First-principles data

According to GFN1-xTB (tight binding), InGa5PAs5 [Cm] (-1.5% biaxial strain in the (010) plane) has a volume of 23 Å³ per atom.

At the MACE-MPA-0 (machine-learned potential) level, ordered Si1.5Ge0.5C [P3m1] shows a shear modulus (Hill average) of 35.51 GPa, a Young's modulus (Hill average) of 96.45 GPa, an elastic constant C11 of 244.4 GPa, an elastic constant C12 of 90.58 GPa, an elastic constant C13 of 54.55 GPa and an elastic constant C33 of 162.9 GPa.

At the SevenNet-0 (machine-learned potential) level, WMoO6 [P21] (+1% biaxial strain in the (001) plane) (remark: doubtful) shows a volume of 15 Å³ per atom.

At the GGA-PBEsol level, sodium germanate [Cmc21] shows an electron effective mass of 0.42 electron masses.

According to rev-vdW-DF2, an atomically thin sheet of PtSnS2Se2 has a hole mass (harmonic mean over directions) of 0.422 m_e.

According to GGA-PBE, SnZnPAs [Pmm2] (under uniaxial strain of -1% in the [010] direction) has a lowest optical phonon at the zone centre (negative if imaginary) of 65.65 cm⁻¹.

Experimentally, NbSe2 (P-3m1) has a = 3.53, c = 6.29 Å (1T). Experimentally, NbSe2 (P63/mmc) has a density of 6.25 g/cm³. At the PBE+D3(BJ) level, 1T-NbSe2 [P-3m1] shows a density of 6.722 g/cm³, a mean distance to the nearest neighbour of 2.596 Å, a lattice constant a of 3.425 Å, a lattice constant c of 6.101 Å and a mean distance from the Se site to its 3 nearest neighbours of 2.596 Å.

At the PW91 level, AlCr2VO6 [R3] (biaxial ε_∥ = +2%, (0001) plane) (remark: not the ground state) shows a magnetic moment of 0.8 μB per atom.

At the r²SCAN level, Si2GeSn [P-6m2] shows a formation energy of 0.1 eV per atom.

At the PET-OMat-S+D3(BJ) (machine-learned potential) level, Cd4SSeTe2 [P-42m] shows a formation energy of -0.5 eV per atom.

At the SevenNet-l3i5 (machine-learned potential) level, CrHfN2 [P-6m2] shows a lowest optical phonon at the zone centre (negative if imaginary) of -101.3 cm⁻¹.

According to PBE+D3(BJ), GaSbCl3I3 [P3] has an electron effective mass of 0.76 electron masses.

At the LDA level, an atomically thin sheet of ordered In0.5Ga0.5Te (remark: doubtful) shows an electron affinity of 4.1 eV.

At the GGA-PBE level, lanthanum yttrium oxide [P3m1] shows a formation energy of -3.5 eV per atom.

At the GGA-PBEsol level, gallium antimonide [I-4m2] shows a density of states within about 0.2 eV of the Fermi level of 0.390 states/eV per atom and a mean Fermi velocity of 12.10 10⁵ m/s.

At the PET-MAD-S 1.6 (machine-learned potential) level, Sn4C3Ge [P3m1] (+1.5% biaxial strain in the (11-20) plane) shows a volume of 19 Å³ per atom.

According to r²SCAN, Hf4N3 [I4/mmm] (+1% biaxial strain in the (001) plane) has a volume of 13 Å³ per atom.

At the PET-MAD-S 1.6 (machine-learned potential) level, ordered CdS0.5Se0.5 [Cm] (shear strain of +3% between the [100] and [010] directions) shows an energy relative to the unstrained cell of 1.074 meV/atom and a shear stress of 0.405 GPa.

At the GGA-PBEsol level, CaNd2FeO6 [R-3] shows a largest spin moment on one atom of 2.784 μB.

At the PET-OMat-S (machine-learned potential) level, V2TiLiO6 [Cm] shows a bulk modulus of 79 GPa.

At the HSE06@PBE level, an atomically thin sheet of ordered Mg0.5Cd0.5Cl2 (uniaxial strain of +2% in the sheet plane, transverse to the shortest primitive vector, no Poisson relaxation) shows a calculated smallest direct gap of 5.791 eV.

At the GGA-PBEsol level, ordered InP0.5Sb0.5 [P3m1] (lattice fixed to that of In2AsSb) (remark: doubtful) shows a density of states within about 0.2 eV of the Fermi level of 0.066 states/eV per atom.

At the rev-vdW-DF2 level, W4S3Se4Te [Cm] shows a hole mass (harmonic mean over directions) of 0.932 m_e.

According to optB88-vdW, Mo2WTaSe8 [P3m1] (biaxial ε_∥ = -2%, (0001) plane) has a density of states within about 0.4 eV of the Fermi level of 0.218 states/eV per atom.